First-principles data

At the GGA-PBE level, a Ni2GeSi(110) slab (Pmm2, no. 25) (thickness t = 6.9 Å) shows an E_vac − EF of 4.69 eV.